DFT results

When L12 GeNi₃ [Pm3̄m, No. 221] is calculated with r2SCAN meta-GGA, the mean coefficient of linear thermal expansion at 100 K is 7.3 10⁻⁶/K, the mean coefficient of linear thermal expansion at 200 K is 11.2 10⁻⁶/K, the mean coefficient of linear thermal expansion at room temperature is 12.3 10⁻⁶/K, the mean coefficient of linear thermal expansion at 400 K is 12.7 10⁻⁶/K, the mean coefficient of linear thermal expansion at 500 K is 12.9 10⁻⁶/K and the mean coefficient of linear thermal expansion at 700 K is 13.2 10⁻⁶/K. When CrB-type NbB [Cmcm] is calculated with r2SCAN meta-GGA, the mean coefficient of linear thermal expansion at 100 K is 1.6 10⁻⁶/K, the mean coefficient of linear thermal expansion at 200 K is 3.8 10⁻⁶/K, the mean coefficient of linear thermal expansion at room temperature is 5.0 10⁻⁶/K, the mean coefficient of linear thermal expansion at 400 K is 5.7 10⁻⁶/K, the mean coefficient of linear thermal expansion at 500 K is 6.1 10⁻⁶/K and the mean coefficient of linear thermal expansion at 700 K is 6.4 10⁻⁶/K. When it is measured, the linear thermal expansion coefficient is 12.9 10⁻⁶/K (δ, CrB type). When ZrS [P4/nmm] is calculated with r2SCAN meta-GGA, the mean coefficient of linear thermal expansion at 1000 K is 13.3 10⁻⁶/K. When ordered BeGeAs₀.₅P₁.₅ [C2, No. 5] is calculated with r2SCAN meta-GGA, the mean coefficient of linear thermal expansion at 100 K is 1.1 10⁻⁶/K, the mean coefficient of linear thermal expansion at 200 K is 3.8 10⁻⁶/K, the mean coefficient of linear thermal expansion at room temperature is 5.4 10⁻⁶/K, the mean coefficient of linear thermal expansion at 400 K is 6.2 10⁻⁶/K, the mean coefficient of linear thermal expansion at 500 K is 6.7 10⁻⁶/K and the mean coefficient of linear thermal expansion at 700 K is 7.1 10⁻⁶/K. We ran r2SCAN meta-GGA on B₂Mn₅Si [I4/mcm, No. 140] and found that its mean coefficient of linear thermal expansion at 1000 K is 13.3 10⁻⁶/K and its mean coefficient of linear thermal expansion at 1300 K is 13.5 10⁻⁶/K. When monoclinic AlGaO₃ is calculated with r2SCAN meta-GGA, the mean coefficient of linear thermal expansion at 1300 K is 7.2 10⁻⁶/K. We ran r2SCAN meta-GGA on ordered Cd₀.₂₅Zn₀.₇₅S [P4̄3m, No. 215] and found that its mean coefficient of linear thermal expansion at 1000 K is 7.9 10⁻⁶/K and its mean coefficient of linear thermal expansion at 1300 K is 8.0 10⁻⁶/K. When FeGe₃La [I4mm, No. 107] is calculated with r2SCAN meta-GGA, the mean coefficient of linear thermal expansion at 1000 K is 14.7 10⁻⁶/K. We ran r2SCAN meta-GGA on Ge₂LaRh [Cmcm, No. 63] and found that its mean coefficient of linear thermal expansion at 1000 K is 10.6 10⁻⁶/K and its mean coefficient of linear thermal expansion at 1300 K is 10.6 10⁻⁶/K. We ran r²SCAN+rVV10 on Hg3BeTe4 [P-43m] and found that its mean coefficient of linear thermal expansion at 1000 K is 7.8 10⁻⁶/K and its mean coefficient of linear thermal expansion at 1300 K is 7.8 10⁻⁶/K. We ran r2SCAN meta-GGA on tetragonal C₂Y and found that its mean coefficient of linear thermal expansion at 100 K is 4.9 10⁻⁶/K, its mean coefficient of linear thermal expansion at 200 K is 8.6 10⁻⁶/K, its mean coefficient of linear thermal expansion at room temperature is 10.1 10⁻⁶/K, its mean coefficient of linear thermal expansion at 400 K is 10.8 10⁻⁶/K, its mean coefficient of linear thermal expansion at 500 K is 11.2 10⁻⁶/K and its mean coefficient of linear thermal expansion at 700 K is 11.6 10⁻⁶/K. Experimentally, it has a linear thermal expansion coefficient of 11.1 10⁻⁶/K (298 K). When Ca₃O₈Ta₂ [C2/c, No. 15] is calculated with r2SCAN meta-GGA, the mean coefficient of linear thermal expansion at 100 K is 3.5 10⁻⁶/K, the mean coefficient of linear thermal expansion at 200 K is 6.5 10⁻⁶/K, the mean coefficient of linear thermal expansion at room temperature is 8.0 10⁻⁶/K, the mean coefficient of linear thermal expansion at 400 K is 8.7 10⁻⁶/K and the mean coefficient of linear thermal expansion at 500 K is 9.1 10⁻⁶/K. We ran r2SCAN meta-GGA on WGe2 [Pnma] and found that its mean coefficient of linear thermal expansion at 100 K is 4.4 10⁻⁶/K, its mean coefficient of linear thermal expansion at 200 K is 6.7 10⁻⁶/K, its mean coefficient of linear thermal expansion at room temperature is 7.3 10⁻⁶/K, its mean coefficient of linear thermal expansion at 400 K is 7.5 10⁻⁶/K, its mean coefficient of linear thermal expansion at 500 K is 7.7 10⁻⁶/K and its mean coefficient of linear thermal expansion at 700 K is 7.8 10⁻⁶/K. When VS [Cmcm] is calculated with r2SCAN meta-GGA, the mean coefficient of linear thermal expansion at 1000 K is 11.4 10⁻⁶/K and the mean coefficient of linear thermal expansion at 1300 K is 11.5 10⁻⁶/K. When O₈Sn₃Ti [Immm, No. 71] is calculated with r2SCAN meta-GGA, the mean coefficient of linear thermal expansion at 100 K is 1.1 10⁻⁶/K, the mean coefficient of linear thermal expansion at 200 K is 3.1 10⁻⁶/K, the mean coefficient of linear thermal expansion at room temperature is 4.4 10⁻⁶/K, the mean coefficient of linear thermal expansion at 400 K is 5.1 10⁻⁶/K, the mean coefficient of linear thermal expansion at 500 K is 5.6 10⁻⁶/K and the mean coefficient of linear thermal expansion at 700 K is 6.0 10⁻⁶/K. When AlCCr₂ MAX phase is calculated with r2SCAN meta-GGA, the mean coefficient of linear thermal expansion at 100 K is 3.3 10⁻⁶/K, the mean coefficient of linear thermal expansion at 200 K is 7.4 10⁻⁶/K, the mean coefficient of linear thermal expansion at room temperature is 9.4 10⁻⁶/K, the mean coefficient of linear thermal expansion at 400 K is 10.3 10⁻⁶/K, the mean coefficient of linear thermal expansion at 500 K is 10.9 10⁻⁶/K and the mean coefficient of linear thermal expansion at 700 K is 11.4 10⁻⁶/K. Experimentally, it has a linear thermal expansion coefficient of 13.3 10⁻⁶/K (211 MAX phase, polycrystal, dilatometry). When Au₂BaO₄ [I4₁/a, No. 88] is calculated with r2SCAN meta-GGA, the mean coefficient of linear thermal expansion at 1000 K is 9.3 10⁻⁶/K and the mean coefficient of linear thermal expansion at 1300 K is 9.3 10⁻⁶/K. When B₂Mo₃ [P4/mbm, No. 127] is calculated with r2SCAN meta-GGA, the mean coefficient of linear thermal expansion at 100 K is 2.6 10⁻⁶/K, the mean coefficient of linear thermal expansion at 200 K is 4.9 10⁻⁶/K, the mean coefficient of linear thermal expansion at room temperature is 6.0 10⁻⁶/K, the mean coefficient of linear thermal expansion at 400 K is 6.6 10⁻⁶/K, the mean coefficient of linear thermal expansion at 500 K is 6.9 10⁻⁶/K and the mean coefficient of linear thermal expansion at 700 K is 7.3 10⁻⁶/K. We ran r2SCAN meta-GGA on Hf3TiN4 [Pm-3m] and found that its mean coefficient of linear thermal expansion at 1000 K is 8.1 10⁻⁶/K and its mean coefficient of linear thermal expansion at 1300 K is 8.2 10⁻⁶/K. We ran r2SCAN meta-GGA on face-centered cubic Ir and found that its mean coefficient of linear thermal expansion at 1000 K is 6.9 10⁻⁶/K and its mean coefficient of linear thermal expansion at 1300 K is 7.0 10⁻⁶/K. When Mg2GeO4 [Fd-3m] is calculated with r2SCAN meta-GGA, the mean coefficient of linear thermal expansion at 100 K is 1.4 10⁻⁶/K, the mean coefficient of linear thermal expansion at 200 K is 4.7 10⁻⁶/K, the mean coefficient of linear thermal expansion at room temperature is 6.8 10⁻⁶/K, the mean coefficient of linear thermal expansion at 400 K is 7.9 10⁻⁶/K, the mean coefficient of linear thermal expansion at 500 K is 8.5 10⁻⁶/K and the mean coefficient of linear thermal expansion at 700 K is 9.1 10⁻⁶/K. We ran r2SCAN meta-GGA on Ni₂P₄Sr [Fddd, No. 70] and found that its mean coefficient of linear thermal expansion at 1000 K is 12.6 10⁻⁶/K. When CaF2 [Fm-3m] is calculated with r2SCAN meta-GGA, the mean coefficient of linear thermal expansion at 100 K is 8.4 10⁻⁶/K, the mean coefficient of linear thermal expansion at 200 K is 15.9 10⁻⁶/K, the mean coefficient of linear thermal expansion at room temperature is 18.4 10⁻⁶/K, the mean coefficient of linear thermal expansion at 400 K is 19.4 10⁻⁶/K, the mean coefficient of linear thermal expansion at 500 K is 19.9 10⁻⁶/K and the mean coefficient of linear thermal expansion at 700 K is 20.0 10⁻⁶/K. When it is measured, the linear thermal expansion coefficient is 19 10⁻⁶/K (fluorite, 273 to 373 K). When LSO (Lu₂O₅Si) is calculated with r2SCAN meta-GGA, the mean coefficient of linear thermal expansion at 100 K is 2.6 10⁻⁶/K, the mean coefficient of linear thermal expansion at 200 K is 4.7 10⁻⁶/K, the mean coefficient of linear thermal expansion at room temperature is 5.8 10⁻⁶/K, the mean coefficient of linear thermal expansion at 400 K is 6.4 10⁻⁶/K, the mean coefficient of linear thermal expansion at 500 K is 6.8 10⁻⁶/K and the mean coefficient of linear thermal expansion at 700 K is 7.2 10⁻⁶/K. We ran r²SCAN+rVV10 on tungstenite (S₂W) [P6₃/mmc, No. 194] and found that its mean coefficient of linear thermal expansion at 100 K is 4.1 10⁻⁶/K, its mean coefficient of linear thermal expansion at 200 K is 6.1 10⁻⁶/K, its mean coefficient of linear thermal expansion at room temperature is 6.9 10⁻⁶/K, its mean coefficient of linear thermal expansion at 400 K is 7.2 10⁻⁶/K, its mean coefficient of linear thermal expansion at 500 K is 7.4 10⁻⁶/K and its mean coefficient of linear thermal expansion at 700 K is 7.6 10⁻⁶/K. We ran r2SCAN meta-GGA on Nb [Im3̄m, No. 229] and found that its mean coefficient of linear thermal expansion at 100 K is 5.8 10⁻⁶/K, its mean coefficient of linear thermal expansion at 200 K is 7.6 10⁻⁶/K, its mean coefficient of linear thermal expansion at room temperature is 8.1 10⁻⁶/K, its mean coefficient of linear thermal expansion at 400 K is 8.3 10⁻⁶/K, its mean coefficient of linear thermal expansion at 500 K is 8.4 10⁻⁶/K and its mean coefficient of linear thermal expansion at 700 K is 8.6 10⁻⁶/K. Experiment gives Nb (Im-3m) a linear thermal expansion coefficient of 7.2 10⁻⁶/K. We ran r2SCAN meta-GGA on rock-salt CTa [Fm3̄m, No. 225] and found that its mean coefficient of linear thermal expansion at 1000 K is 7.5 10⁻⁶/K and its mean coefficient of linear thermal expansion at 1300 K is 7.6 10⁻⁶/K. When In₂NiY [Cmcm, No. 63] is calculated with r2SCAN meta-GGA, the mean coefficient of linear thermal expansion at 1000 K is 14.0 10⁻⁶/K. We ran r²SCAN+rVV10 on ordered Ga₀.₅Al₀.₅Sb [P4̄m2, No. 115] and found that its mean coefficient of linear thermal expansion at 100 K is 2.1 10⁻⁶/K, its mean coefficient of linear thermal expansion at 200 K is 4.6 10⁻⁶/K, its mean coefficient of linear thermal expansion at room temperature is 5.4 10⁻⁶/K, its mean coefficient of linear thermal expansion at 400 K is 5.7 10⁻⁶/K, its mean coefficient of linear thermal expansion at 500 K is 5.9 10⁻⁶/K and its mean coefficient of linear thermal expansion at 700 K is 6.0 10⁻⁶/K. We ran r2SCAN meta-GGA on rhombohedral Al₄C₃ and found that its mean coefficient of linear thermal expansion at 100 K is 1.4 10⁻⁶/K, its mean coefficient of linear thermal expansion at 200 K is 4.0 10⁻⁶/K, its mean coefficient of linear thermal expansion at room temperature is 5.8 10⁻⁶/K, its mean coefficient of linear thermal expansion at 400 K is 6.8 10⁻⁶/K, its mean coefficient of linear thermal expansion at 500 K is 7.5 10⁻⁶/K and its mean coefficient of linear thermal expansion at 700 K is 8.1 10⁻⁶/K. When IrMg₄PdSi₂ [P6̄m2, No. 187] is calculated with r2SCAN meta-GGA, the mean coefficient of linear thermal expansion at 100 K is 6.5 10⁻⁶/K, the mean coefficient of linear thermal expansion at 200 K is 10.3 10⁻⁶/K, the mean coefficient of linear thermal expansion at room temperature is 11.5 10⁻⁶/K, the mean coefficient of linear thermal expansion at 400 K is 12.1 10⁻⁶/K, the mean coefficient of linear thermal expansion at 500 K is 12.3 10⁻⁶/K and the mean coefficient of linear thermal expansion at 700 K is 12.6 10⁻⁶/K. When Cu2HgSiS4 [I-42m] is calculated with r2SCAN meta-GGA, the mean coefficient of linear thermal expansion at 100 K is 5.2 10⁻⁶/K, the mean coefficient of linear thermal expansion at 200 K is 8.8 10⁻⁶/K, the mean coefficient of linear thermal expansion at room temperature is 10.2 10⁻⁶/K, the mean coefficient of linear thermal expansion at 400 K is 10.7 10⁻⁶/K, the mean coefficient of linear thermal expansion at 500 K is 11.0 10⁻⁶/K and the mean coefficient of linear thermal expansion at 700 K is 11.3 10⁻⁶/K.